Within PBEsol, Lu2Sc3Ge3 (space group P63/mcm) is found to have an elastic shear modulus of 62 GPa and an E-modulus of 150 GPa.
Y2O2(O2) (space group C2/m) was studied in r2SCAN+rVV10, where its elastic shear modulus equals 45 GPa and its E-modulus equals 123 GPa.
ScBC (space group P6<sub>3</sub>/mmc, no. 194) was studied in r2SCAN, where its elastic shear modulus equals 225 GPa and its E-modulus equals 510 GPa.
Na<sub>2</sub>TaWO<sub>6</sub> (space group R-3, no. 148) was studied in r2SCAN, where its elastic shear modulus equals 90 GPa and its E-modulus equals 224 GPa.
Mg4BeB7 (space group P-6m2) was studied in r2SCAN, where its elastic shear modulus equals 95 GPa and its E-modulus equals 231 GPa.
LiTaFe2Si2 (space group P-3m1) was studied in r2SCAN, where its elastic shear modulus equals 75 GPa and its E-modulus equals 175 GPa.
Within r2SCAN, W13Mo3 (space group Amm2) is found to have an elastic shear modulus of 156 GPa and an E-modulus of 400 GPa.
Within r2SCAN+rVV10, Dy2MgTiO6 (space group P21/c) is found to have an elastic shear modulus of 101 GPa and an E-modulus of 257 GPa.
Within r2SCAN, RaPbSi (space group Pmn2<sub>1</sub>, no. 31) is found to have an elastic shear modulus of 13 GPa and an E-modulus of 34 GPa.
Within r2SCAN+rVV10, SrZn<sub>2</sub>Sb<sub>2</sub> (space group Pnma, no. 62) is found to have an elastic shear modulus of 22 GPa and an E-modulus of 56 GPa.
Li<sub>3</sub>Ti<sub>4</sub>PdPt<sub>3</sub>In<sub>3</sub>Sn (space group R3m, no. 160) was studied in r2SCAN+rVV10, where its elastic shear modulus equals 64 GPa and its E-modulus equals 165 GPa.
Ba<sub>3</sub>O (space group P6<sub>3</sub>/mcm, no. 193) was studied in r2SCAN+rVV10, where its elastic shear modulus equals 8 GPa and its E-modulus equals 20 GPa.
NdOBr (neodymium oxybromide) (space group P4/nmm, no. 129) was studied in r2SCAN+rVV10, where its elastic shear modulus equals 32 GPa and its E-modulus equals 79 GPa.
Within r2SCAN+rVV10, Zn<sub>3</sub>TeSe<sub>2</sub> (space group Cc, no. 9) is found to have an elastic shear modulus of 28 GPa and an E-modulus of 73 GPa.
Cr<sub>2</sub>C (dichromium carbide) (space group Pnnm, no. 58) was studied in r2SCAN, where its elastic shear modulus equals 107 GPa and its E-modulus equals 250 GPa.
Ra2HgSn (space group Fm-3m) was studied in r2SCAN, where its elastic shear modulus equals 17 GPa and its E-modulus equals 42 GPa.
Within PBEsol, ScMoC<sub>2</sub> (space group R-3m, no. 166) is found to have an elastic shear modulus of 185 GPa and an E-modulus of 449 GPa.
Within r2SCAN, CsCuSiS<sub>4</sub> (space group I4/mcm, no. 140) is found to have an elastic shear modulus of 5 GPa and an E-modulus of 13 GPa.